## MgB2CrO6 in R-3
r2SCAN meta-GGA results
calculated E_CBM − E_VBM over the mesh k-points only (may exceed the true E_g, taken as 0 if below 0.1 eV): 0.00 eV